DFT results

crystal, space group, theory, ΔEf [eV per atom]
Pd2TeSe, P-6m2, r²SCAN, -0.3
CaPtO2, C2/m, r²SCAN, -1.8
AgCuGa2Se4, I-4, r²SCAN, -0.5
AsCdIn3Se4, "P3m1, #156", r2SCAN+rVV10, -0.6